## BeHF in I2_12_12_1, under biaxial strain of -3% in the (100) plane
r2SCANh results
calculated bandgap energy: 8.0 eV

## NaPbSeI in R3m
DFT-PBEsol results
calculated bandgap energy: 1.9 eV